Within HSE, CaCdF4 (P4/mmm) is found to have a theoretical band gap of 6.16 eV. Within LDA, ordered Sn0.2Si0.8C (I-4m2) ((100) plane strained biaxially by +3%, remaining dimensions unchanged) (remark: doubtful) is found to have a hole mass (harmonic mean over directions) of 0.539 m_e. A 2D sheet of GeSe (in-plane εxx = εyy = +0.75%) was studied in GGA-PBE, where its electron affinity equals 3.45 eV. TiTaNb2N4 (R-3m) was studied in MACE-MPA-0 (machine-learned potential), where its energy of formation equals -1.18 eV/atom. AuSn3 (Pm-3m) was studied in GGA-PBE, where its density equals 9.165 g/cm³, its mean distance to the nearest neighbour equals 3.284 Å, its lattice constant a equals 4.645 Å and its mean distance from the Au site to its 12 nearest neighbours equals 3.284 Å. PbGe2SiO8 (P2) (on the lattice of SnGe2SiO8) was studied in GGA-PBE, where its mean distance to the nearest neighbour equals 1.832 Å and its mean distance from the Pb site to its 6 nearest neighbours equals 2.133 Å. Within PET-MAD-S 1.6 (machine-learned potential), ordered W0.5Mo0.5N (P63/mmc) is found to have a lowest optical phonon at the zone centre (negative if imaginary) of 89.35 cm⁻¹. Within LAK, Mn4InAlB4 (Cmmm) is found to have a density of states within about 0.2 eV of the Fermi level of 0.372 states/eV per atom, a spin polarisation near the Fermi level of -55.22 % and a largest spin moment on one atom of 2.942 μB.